Y2Mo1.5Ti0.5O7 [Fd-3m], random alloy
functional: r2SCAN+U
remark: The cell didn't keep the structure that is given, since the atoms of one kind of site moved 0.10 Å together, so its values are those of a distorted form
mean lengths of the given structures bonds (Mo–O): 2.03 Å
mean lengths of the given structures bonds (Ti–O): 1.97 Å

ZnxSn1−xO (x = 0.867) [P63mc], statistically disordered mixed crystal
functional: DFT-r2SCAN
remark: The cell didn't keep the structure that is given, since its atoms moved up to 1.2 Å from their sites, so its values are those of a distorted form
mean lengths of the given structures bonds (Zn–O): 2.00 Å
mean lengths of the given structures bonds (Sn–O): 2.32 Å

BN1−xAsx (x = 0.036) [P63/mmc], statistically disordered mixed crystal
functional: r2SCAN+rVV10
remark: The cell didn't keep the structure that is given, since its atoms moved up to 1.1 Å from their sites and the atoms of one kind of site moved 0.17 Å together, so its values are those of a distorted form
mean lengths of the given structures bonds (B–N): 1.45 Å
mean lengths of the given structures bonds (B–As): 1.96 Å

SnxLa1−xTe (x = 0.233) [Fm-3m], statistically disordered mixed crystal
functional: r2SCAN+rVV10
remark: The cell didn't keep the structure that is given, since its atoms moved up to 1.5 Å from their sites, so its values are those of a distorted form
mean lengths of the given structures bonds (Sn–Te): 3.42 Å
mean lengths of the given structures bonds (La–Te): 3.27 Å